Calculated properties

r2SCAN+U+rVV10 gives Cs2NiO2(001) surface (I4/mmm) (remark: about 1.0 eV more on a face of like energy) an electron affinity at the semilocal level of 0.82 eV and a VBM depth below vacuum (semi-local functional) of 3.58 eV.
r2SCAN gives La4Mg3In (R-3m) an average volume per atom of 31.2 Å³ per atom.
OFR2 gives Co4GaGe3 (R3) (remark: the magnetic order is undecided) a magnetic moment of 0.16 μB per atom.
r2SCAN predicts that YTi7Nb8C16 (P-1) has a mass density of 6.40 g cm⁻³, a ΔE vs. competing phases of 41 meV/atom, an atomization energy per atom of 7.34 eV/atom and a Fermi-level density of states of 0.30 per eV per atom.
r2SCAN predicts that CuMn2O4 (I41/amd) has a computed E_g of 0.00 eV.
r2SCAN+U predicts that a neutral Mo vacancy in MoO2 (Pnma) (Mo-rich) has an E_f of 3.15 eV.
r2SCAN gives interstitial B in Sc3PS2 (Immm) a binding energy for single-B insertion of -2.63 eV, a lattice volume expansion due to a single boron interstitial of 8.8 Å^3 and a change in the cell's net magnetic moment due to a single boron interstitial of 0.00 μB.
r2SCAN+rVV10 predicts that Er3O2F5(010) surface (Pnma) (remark: 4f levels left out) has an ionization potential of 8.11 eV.